PBEsol on HSE06 geometries gives interstitial O (charge -2; 0.8 Å into the amorphous SiO2 from the interface; nearest its centre are O at 0.0 Å, Si at 1.6 Å and Si at 1.7 Å) in a stack of SiO2 film on Si3N4 (remark: atoms' shifts narrowly missed their lab check; one small model of the interface; atoms move off their sites) a defect-induced O 1s BE shift without final-state effects (one atom 2.7 Å from the defect center, lower signed value of the 2 site types there) of -1.86 eV, a defect-induced ΔE_B(O 1s) (initial state, one atom 2.7 Å from the defect center, higher of 2 distinct values there) of -1.16 eV, an initial-state shift in the 1s binding energy of one oxygen atom caused by the defect centered 3.1 Å away of -0.81 eV, an initial-state shift in the 2p binding energy of one silicon atom caused by the defect centered 3.1 Å away of -1.52 eV, an initial-state shift in the 1s binding energy of one nitrogen atom caused by the defect centered 3.2 Å away of -2.89 eV and an initial-state shift in the 2p binding energy of one silicon atom caused by the defect centered 3.2 Å away of -1.06 eV.
PBEsol on HSE06 geometries predicts that an O vacancy with added Cl (charge 0; spin moment 1 μB; 0.6 Å into the orthorhombic Hf0.5Zr0.5O2 from the interface; nearest its centre are Cl at 0.0 Å, Zr at 2.4 Å and Hf at 2.5 Å) in a stack of orthorhombic Hf0.5Zr0.5O2(100) on amorphous SiO2 (remark: atoms' shifts narrowly missed their lab check; one small model of the interface; the alloy is an ordered stand-in) has an initial-state shift in the 1s binding energy of one oxygen atom caused by the defect centered 3.1 Å away of 0.06 eV and an initial-state shift in the 3d binding energy of one zirconium atom caused by the defect centered 3.1 Å away of 0.03 eV.